formula  space group  functional  ΔE relative to the C2 ordered structure (50% unlike pairs) [meV per atom]
In3PAs2  Imm2  PET-OMAD-S+D3(BJ) (machine-learned potential)  0.024